DFT results

Crystal; Symmetry; Case; Method; Result
TbNiBC; P4/nmm; -; r2SCAN; "density 8.23 g/cm³; energy above competing phases -27 meV/atom; states at Fermi level 0.17 per eV per atom"
tetragonal Gd5Ni3 intermetallic; I4/mcm; interstitial hydrogen atom (H_i); r2SCAN; "binding energy of one added H atom 0.84 eV; volume that one added H atom takes up 1.9 Å³; change of the cell's net moment with one H atom added -0.63 μB"